## MnRu (Pm-3m)
PBEsol results
volume: 12.8 Å³ per atom

## ReSTe (F-43m), +1% biaxial strain in the (111) plane
r²SCAN-L results
remark: doubtful: the gap is so narrow that the bands may be crossed or inverted
calculated band gap: 0.08 eV

## hexagonal Ta<sub>2</sub>N (P-31m), +1.5% biaxial strain in the (0001) plane
r2SCAN results
volume: 13.5 Å³ per atom

## La<sub>2</sub>Ni<sub>3</sub> (Cmce), +1% uniaxial strain along [001]
r2SCAN results
density of states within about 0.2 eV of the Fermi level: 0.812 states/eV per atom
energy relative to the unstrained cell: 0.221 meV/atom
uniaxial stress, positive in tension: 0.337 GPa

## Co5Pd4Ni (P3m1), +1% uniaxial strain along [1-100]
PET-OMat-S (machine-learned potential) results
volume: 12.9 Å³ per atom

## Y2Sb (P4/nmm)
rMS-RPBEl results
calculated band gap: 0.00 eV

## Ag2HgSiOTe3 (Cm)
MVS results
mean electron mass: 0.21 electron masses

## ZnSe (P63mc), -1.6% uniaxial strain along [11-20]
PBEsol results
energy relative to the unstrained cell: 1.456 meV/atom
uniaxial stress, positive in tension: -1.289 GPa